DFT results

crystal; space group; case; method; remark; mean phonon-defect scattering rate (2 THz) [ns⁻¹]; mean phonon-defect scattering rate (3 THz) [ns⁻¹]; mean phonon-defect scattering rate (4 THz) [ns⁻¹]; mean phonon-defect scattering rate (6 THz) [ns⁻¹]; mean phonon-defect scattering rate (8 THz) [ns⁻¹]; mean phonon-defect scattering rate (12 THz) [ns⁻¹]
4H-SiC; P63mc; Ga substitutional on C, 4H polytype, hexagonal carbon site, q = +2, 3 unpaired spins, without phonon-carrier scattering, defect density 1e20 cm⁻³; HSE06 (partly with r²SCAN force constants) + T-matrix and Boltzmann transport; "the same calculation in r2SCAN missed its lab check on dopants that give free carriers; the defect's scattering is probably a little low; leaves out scattering by the defect's spin or reorientation; from a small supercell, whose images affect the defect strongly"; 0.92; 13; 600; 54; 120; 130